Calculated properties

gas-phase ligand exchange Ni(CH2CHCH2)Cp + Al(CH3)3 → Ni(CH2CHCH2)(CH3) + Al(CH3)2Cp by ωB97X-D3(BJ) => ΔrS(298 K, 1 bar) 19.4 J/(mol K)